crystal; symmetry; method; volume [Å³/atom]
tetragonal TiSnSr₂O₆; P4/mmm; MACE-MPA-0 (machine-learned potential); 13.0